First-principles data

double perovskite Ca₂MgTeO₆ by HSE06 => atomic volume 11.7 Å³ per atom
BaSrH4 (space group P4/mmm), (101) surface by r2SCAN => γ_surf 0.30 J/m^2